DFT results

According to GGA-PBE, TaNb<sub>2</sub>C<sub>3</sub> in P-3m1 has a ΔE<sub>f</sub> of -0.6 eV per atom.

At the PBE+D3 level, In<sub>3</sub>GaAl<sub>2</sub>N<sub>6</sub> in P3m1 (ordered, space group P3m1, 12% unlike pairs) (remark: doubtful: it includes the strain energy of another functional's geometry) shows a ΔE<sub>f</sub> of -0.6 eV per atom.

At the PET-OMAD-S (machine-learned potential) level, TaSi<sub>5</sub>C<sub>6</sub> in R3 shows a ΔE<sub>f</sub> of -0.1 eV per atom.

According to GGA-PBE, ordered SnS<sub>0.5</sub>Te<sub>0.5</sub> in P4/mmm has a ΔE<sub>f</sub> of -0.3 eV per atom.

At the GGA-PBEsol level, PbSnO<sub>2</sub>Se in I4mm shows a ΔE<sub>f</sub> of -0.9 eV per atom.

According to GGA-PBE, AgGaO<sub>2</sub> in P3m1 has a ΔE<sub>f</sub> of -0.9 eV per atom.

According to MACE-MPA-0 (machine-learned potential), CoMo in P-6m2 has a ΔE<sub>f</sub> of 0.2 eV per atom.

According to GGA-PBEsol, PbGe<sub>3</sub>O<sub>8</sub> in Immm has a ΔE<sub>f</sub> of -1.5 eV per atom.